Simulation summary

dielectric-dependent PBE0 predicts that the a-Ti0.9La0.1O1.95/GaN heterojunction (remark: a learned potential made the glass) has a computed Eg of the dielectric of 4.751 eV.